Simulation summary

Formula & Symmetry & Method & Electron band mass [m₀] \\
\hline
Bi$_{2}$FeF$_{8}$ & C2/m & r2SCAN+U+rVV10 & 0.79 \\
US2Br2 & C2/m & r2SCAN+rVV10 & 22.00 \\
(NH4)2CuBr4·2H2O & P42/mnm & r2SCAN+rVV10 & 34.00 \\
C$_{16}$H$_{8}$F$_{3}$NS$_{3}$ & P$\bar{1}$ & r2SCAN+rVV10 & 4.50 \\
K2CdI2Br2 & Ama2 & r2SCAN+rVV10 & 0.47 \\
Dy$_{5}$Tc$_{2}$O$_{12}$ & C2/m & r2SCAN & 20.00 \\
Li$_{4}$CrTi$_{3}$S$_{8}$ & Cm & r2SCAN & 1.20 \\
Ba$_{2}$CrAmO$_{6}$ & Fm$\bar{3}$m & r2SCAN+U & 2.00 \\
tetragonal UP2S6 & P42/m & r2SCAN+rVV10 & 4.10 \\
LaMnInTe3 & Cmcm & r2SCAN+rVV10 & 1.80 \\
PdZrF6 & Fm-3m & r2SCAN & 32.00 \\
KBa$_{2}$Ga$_{2}$F$_{11}$ & I4/mmm & r2SCAN & 0.60 \\
NaAg$_{2}$TcF$_{8}$ & P2/m & r2SCAN+rVV10 & 2.60 \\
CsRbSiOSeS & C2/m & r2SCAN+rVV10 & 0.38 \\
KGdZnSe$_{3}$ & Cmcm & r2SCAN+rVV10 & 4.60 \\
RbAsF$_{6}$ & R$\bar{3}$m & r2SCAN & 0.91 \\